α-V$_{2}$O$_{5}$ (space group Pmmn) by PBEsol (remark: doubtful: two programs disagree under PBEsol) → static dielectric constant ε$_{0}$ 17; vs lab value: static permittivity = 13.84